We ran PBEsol+SOC on Ru3Ir (Cmmm) and found that its calculated band gap is 0.00 eV. We ran HSE06 hybrid DFT on Zn2NaCsP2 (P-3m1) and found that its calculated band gap is 1.34 eV. We ran N12-SX on CuMgPtSb (F-43m) and found that its calculated band gap is 0.00 eV. When ZrAuCl6 (P-1) (-1% biaxial strain in the (010) plane) is calculated with HSE06+D3(BJ), the calculated band gap is 0.00 eV. When Mg3SeTe2 (I-4m2) is calculated with DFT-LDA, the calculated band gap is 1.99 eV. When barium silicide (P6/mmm) (+1% uniaxial strain along [11-20]) is calculated with HSE06 hybrid DFT, the calculated band gap is 0.00 eV. Experiment gives unstrained BaSi2 (Pnma) a band gap of 1.3 eV. When BiSnCuTe (R3m) is calculated with r2SCAN meta-GGA, the calculated band gap is 0.00 eV. When wolframite-type indium orthovanadate (-1.5% biaxial strain in the (001) plane) is calculated with DD-RSH-CAM, the calculated band gap is 3.94 eV.